Calculated properties

Calculations on a metal with a share of the trapped electrons at an O vacancy holding one H (charge -1; with two electrons trapped on metals) in InGaZnO₄ (amorphous, quench rate = 270 K/ps) with HSE06 ΔSCF on r²SCAN geometries (remark: not checked against measurements; a learned potential made the glass; most sites may ionize in a larger cell; most sites include a lasting rearrangement of the glass; most sites are probably less stable than at charge +1) yield a scatter (1σ) of the core-level Zn 2p binding-energy shift (over 9 sites where that is Zn) of 0.33 eV.